WMoO6 (space group P4mm) was studied in rSCAN (remark: doubtful: it includes the strain energy of another functional's geometry), where its E_form equals -2.21 eV/atom.
bismuth scandate (BiScO3) (space group I4/mcm) was studied in DFT-LDA (remark: doubtful: it includes the strain energy of another functional's geometry), where its E_form equals -2.56 eV/atom.
stannite copper iron tin sulfide was studied in DFT-LDA, where its near-Fermi-level density of states (DOS, window half-width ≈ 0.2 eV) equals 0.451 states/eV per atom, its spin polarization ratio near the Fermi energy equals -31.58 % and its highest spin magnetic moment among all atomic sites equals 2.743 μB.
Within PBE+D3(BJ), BiSbTe3 (space group R3m) is found to have a GH of 24.90 GPa, a Young's modulus (Voigt–Reuss–Hill average) of 61.73 GPa, an elastic tensor component C11 of 78.50 GPa, an elastic tensor component C12 of 18.67 GPa, an elastic tensor component C13 of 28.20 GPa and an elastic tensor component C33 of 52.07 GPa.